First-principles data

compound	space group	case	theory	result
Li4MgGe	P-3m1	(10-11) surface	r2SCAN meta-GGA	work function 2.89 eV
defect chalcopyrite HgGa2Se4	I-4	-	r2SCAN+rVV10	energy of formation -0.60 eV/atom
Ag₄NaF₅	I4/m	-	HSE06 hybrid DFT	theoretical band gap 1.74 eV
Ni₅Sc	P6/mmm	-	r2SCAN meta-GGA	energy of formation -0.26 eV/atom